At the r²SCAN level, the yttrium bismuth oxide Y6Bi2O7 (P-4m2) shows a reflectivity difference ΔR between polarisations at λ = 633 nm of 52 points and a red-green coordinate a* minus yellow-blue coordinate b* of 36.
According to r²SCAN, Ge1 Ni4 Si7 (P-43m) has a bulk modulus B of 156 GPa.
According to HSE, the barium aluminum antimonide Ba3Al2Sb4 (C2/c) has an E_form of -0.91 eV atom⁻¹.
According to HSE, SrB2C8 (Pnna) has a volume of 12.8 A^3/atom.